First-principles data

Calculations on Be<sub>3</sub>Mn<sub>4</sub>Si<sub>3</sub>O<sub>12</sub>Se in P-43n with DFT-HSE06 (remark: not the ground state) yield a heat of formation of -2.55 eV atom⁻¹.